Computed values

| Crystal | Symmetry | System | Functional | Remark | (-2/-3) charge transition level above the VBM at -1.5% hydrostatic volume change [eV] | (-2/-3) charge transition level above the VBM at +1.5% hydrostatic volume change [eV] | CTL (-2/-3) referenced to the valence band edge, -2% in-plane biaxial strain on (001) [eV] | CTL (-2/-3) referenced to the valence band edge, +2% in-plane biaxial strain on (001) [eV] | (-2/-3) charge transition level above the VBM at -1% strain under uniaxial stress along [100] [eV] | (-2/-3) charge transition level above the VBM at +1% strain under uniaxial stress along [100] [eV] |
|---|---|---|---|---|---|---|---|---|---|---|
| hexagonal La2O3 | P-3m1 | vacancy of O next to interstitial H, in its lowest form at each charge | HSE06 | the spin is unsure; the supercell may bias an open shell's anisotropy; not checked against measurements | 5.050 | 4.921 | 5.066 | 4.805 | 4.960 | 4.960 |